Calculated properties

cubic intermetallic MnCr<sub>3</sub>Pt<sub>12</sub> in Im-3m, cubic / r²SCAN / formation energy -0.38 eV atom⁻¹
monoclinic Hg<sub>2</sub>Be<sub>3</sub>Se<sub>3</sub>Te<sub>2</sub> in Cm, monoclinic, [010] axis strained uniaxially by +1% / SevenNet-0 (machine-learned potential) / volume per atom 24.1 Å^3/atom
Si2CGe in C2/m / r²SCAN / cell length a 6.265 Å / lattice parameter b 4.821 Å / unit-cell parameter c 5.181 Å / conventional unit cell angle β 123.6 deg
orthorhombic RuIr<sub>3</sub>O<sub>8</sub> (ruthenium iridium oxide) in Immm, orthorhombic, biaxial ε<sub>∥</sub> = -2%, (100) plane / r²SCAN / maximum first-shell bond length around iridium 1.996 Å / lattice strain Δd/d<sub>0</sub> of the (100) planes 1.287 %
monoclinic PtZrSe<sub>3</sub>Te in Pm, monoclinic, with the lattice vectors of HfZrSe<sub>3</sub>Te / MS-B86bl / DOS near E<sub>F</sub> (about ±0.2 eV) 0.141 states/eV per atom
monoclinic intermetallic TaTiCo<sub>2</sub> in P2<sub>1</sub>/m, monoclinic / r²SCAN / mass density 10.61 g cm⁻³ / average nearest-neighbor distance 2.511 Å / cell length a 4.984 Å / lattice parameter b 4.017 Å / unit-cell parameter c 5.777 Å / conventional unit cell angle β 110.2 deg
triclinic InAsS<sub>3</sub>Se in P1, triclinic / GGA-PBEsol / arithmetic mean of the Voigt and Reuss shear moduli 10.17 GPa / isotropic Young's modulus in the Voigt–Reuss–Hill (VRH) scheme 25.83 GPa / ν<sub>H</sub> 0.270 / longitudinal wave speed c<sub>L</sub> in a polycrystal 2.874 km/s / polycrystalline transverse sound velocity 1.613 km/s
triclinic C<sub>16</sub>H<sub>2</sub>Br<sub>2</sub>F<sub>10</sub>N<sub>4</sub> in P-1, triclinic, 4 GPa / GW (G₀W₀@HSE06) / calculated smallest direct gap 4.270 eV